DFT results

| crystal | symmetry | case | method | remark | result |
|---|---|---|---|---|---|
| CoNiCu | P3m1, #156 | (10-10) biaxial strain, ε = -0.75% | EAM (force field) | - | energy relative to the unstrained cell 1.168 meV/atom; mean in-plane stress, positive in tension -2.229 GPa |
| NbPF | Cmmm, #65 | -3.6% axial strain in the [010] direction | PET-MAD-S 1.6 (machine-learned potential) | - | energy relative to the unstrained cell 19.88 meV/atom; uniaxial stress, positive in tension -10.62 GPa |
| ordered Sc₀.₇₅Al₀.₂₅N | Pmmm, #47 | (100) biaxial strain, ε = +1.5% | r2SCAN | - | energy relative to the unstrained cell 7.216 meV/atom; mean in-plane stress, positive in tension 7.390 GPa |
| Ti₃MoCN₃ | Amm2, #38 | -3% (001) biaxial strain, out-of-plane dimension fixed | MACE-MPA-0 (machine-learned potential) | - | energy relative to the unstrained cell 43.48 meV/atom; mean in-plane stress, positive in tension -26.72 GPa |
| Y₃Sc₄N₇ | C2/m, #12 | (001) biaxial strain, ε = -3.6% | PET-OMat-S+D3(BJ) (machine-learned potential) | - | energy relative to the unstrained cell 45.74 meV/atom; mean in-plane stress, positive in tension -17.28 GPa |
| ordered Sn₀.₅Si₀.₅O₂ | Cmmm, #65 | (001) biaxial strain, ε = -1% | PBEsol | - | energy relative to the unstrained cell 2.982 meV/atom; mean in-plane stress, positive in tension -4.370 GPa |
| ilmenite-type CaSnO₃ | - | +0.5% axial strain in the [0001] direction | rev-vdW-DF2 | - | energy relative to the unstrained cell 0.143 meV/atom; uniaxial stress, positive in tension 0.675 GPa |
| vacancy-ordered double perovskite Cs₂TeCl₆ | - | -1% axial strain in the [110] direction | PET-MAD-S 1.6 (machine-learned potential) | - | energy relative to the unstrained cell 0.201 meV/atom; uniaxial stress, positive in tension -0.188 GPa |
| HfNb₅N₆ | P-6m2, #187 | +1.2% axial strain in the [11-20] direction | MACE-MPA-0 (machine-learned potential) | - | energy relative to the unstrained cell 2.205 meV/atom; uniaxial stress, positive in tension 5.348 GPa |
| HoAuSn | F-43m | +3% biaxial strain in the (001) plane, other dimensions held | MACE-MPA-0 (machine-learned potential) | - | energy relative to the unstrained cell 26.57 meV/atom; mean in-plane stress, positive in tension 5.349 GPa |
| LiCrPBr | P3m1, #156 | (0001) biaxial strain, ε = +4.5% | SevenNet-l3i5 (machine-learned potential) | - | energy relative to the unstrained cell 23.67 meV/atom; mean in-plane stress, positive in tension 4.278 GPa |
| ordered Sn₀.₁₂₅Si₀.₈₇₅ | Pm, #6 | (100) biaxial strain, ε = -0.75% | HSE03 | doubtful: it includes the strain energy of another functional's geometry | energy relative to the unstrained cell -0.719 meV/atom |
| alpha-LiH₂N | I-4, #82 | +0.75% shear, axes [001] and [110] | PBEsol | - | energy relative to the unstrained cell 0.020 meV/atom; shear stress 0.110 GPa |
| antiperovskite Sr3SnO | Pm-3m | -3% uniaxial strain along [110], other dimensions held | PBE | - | energy relative to the unstrained cell 7.889 meV/atom; uniaxial stress, positive in tension -3.071 GPa |
| ordered Mg₀.₆Zn₀.₄O | C2/m, #12 | +1.5% axial strain in the [001] direction | SevenNet-l3i5 (machine-learned potential) | - | energy relative to the unstrained cell 1.682 meV/atom; uniaxial stress, positive in tension 3.688 GPa |
| CSi₃ | P-4m2, #115 | +2.25% shear, axes [100] and [001] | r2SCAN | doubtful: it includes the strain energy of another functional's geometry | energy relative to the unstrained cell 2.910 meV/atom |